{"formula": "orthorhombic InSI", "sg": "Pnma", "xc": "HSE06+D3", "maximum phonon frequency ω_max at Γ (HSE06, no NAC) [1/cm]": 306, "strongest IR line intensity normalized to the sum of all IR intensities, calculated with HSE06 [%]": 55, "HSE06 integrated intensity of the strongest infrared band [km/mol per formula unit]": 278, "total IR intensity per unit volume (HSE06) [km/mol per Å³]": 5.09, "strongest IR-active phonon frequency from the HSE06 hybrid functional [1/cm]": 264}
{"formula": "orthorhombic K2ZnTe2", "sg": "Ibam", "case": "gap: HSE06, wavelength: 233, period: 94, width: 28, height: 141", "xc": "Meep, on r2SCAN+rVV10 with the gap of HSE06", "WGP extinction ratio at 233 nm [dB]": 45.4, "wire grid polarizer transmission (233 nm) [%]": 41}
{"formula": "tetragonal NiIrBe3", "sg": "I4mm", "xc": "DFT (r2SCAN)", "ρ(300 K) [μΩ·cm]": 12.1}
{"formula": "trigonal Al4Rh2O9", "sg": "P-3c1", "case": "temperature: 300, grain: 200", "xc": "Boltzmann equation in r2SCAN", "average lattice thermal conductivity at 300 K from the Boltzmann transport equation with r2SCAN [W/m-K]": 25.33, "300 K lattice thermal conductivity (LTC) in the lowest-κ direction from r2SCAN Boltzmann transport calculations [W/m-K]": 24.53, "max-to-min anisotropy ratio of the phonon thermal conductivity at 300 K from r²SCAN BTE calculations": 1.05, "average phonon linewidth-to-frequency ratio at 300 K from the Boltzmann transport equation with r2SCAN [%]": 0.67, "r2SCAN BTE coherent share of κ_lat at 300 K [%]": 2.09, "average lattice thermal conductivity at 300 K for a grain size of 200 nm (BTE, r2SCAN) [W/m-K]": 14.69}